Computed values

## K4GeO3(NH2)2 (P21/c)
r²SCAN results
effective mass of holes in the c direction: 6.3 mₑ

## Bi₂OSF₂ (Pmc2₁, No. 26)
r2SCAN+rVV10 results
calculated Eg^dir: 2.81 eV
calculated band gap including spin-orbit coupling: 2.28 eV

## Na3La3PaS8 (R-3m)
r2SCAN+rVV10 results
5d-projected electron count per La site in the occupied bands: 1.7
4f-projected electron count per La site in the occupied bands: 0.2
VBM-referenced center of mass of the occupied La 4f partial DOS: -2.96 eV
6d-projected electron count per Pa site in the occupied bands: 2.4
5f-projected electron count per Pa site in the occupied bands: 1.8
VBM-referenced center of mass of the occupied Pa 5f partial DOS: -1.33 eV

## ScZrNiRu (F4̄3m, No. 216)
r²SCAN results
C_abs/V of a small sphere in water (400–700 nm): 14 μm²/μm³
C_abs/V of a small sphere in water (700–1350 nm): 6.6 μm²/μm³

## Mg₄Zn₃ (P6₃/m, No. 176)
r²SCAN results
plasma frequency ωp: 5.81 eV
rms band velocity at the Fermi level: 9.21 ×10⁵ m/s
ρλ: 14.0 ×10⁻¹⁶ Ω m²
lowest plasma frequency ωp: 5.76 eV
ωp,max: 5.84 eV
product of bulk resistivity and mean free path (ρ0λ) along the optimal axis: 13.8 ×10⁻¹⁶ Ω m²

## Y5Si3H (P63/mcm)
r²SCAN results
E_form: -0.80 eV atom⁻¹

## RbCaInBr₆ (P3̄1c, No. 163)
r2SCAN+rVV10 results
conduction-band effective mass parallel to the ab plane: 0.84 mₑ
electron effective mass along c: 1.4 mₑ

## BiMn₄Se₈ (R3̄m, No. 166)
r2SCAN+rVV10 results
partial DOS of Bi 6s states at EF per eV and Bi atom: 0.018
partial DOS of Bi 6p states at EF per eV and Bi atom: 0.072
partial DOS of Mn 3d states at EF per eV and Mn atom: 0.26
partial DOS of Se 4p states at EF per eV and Se atom: 0.33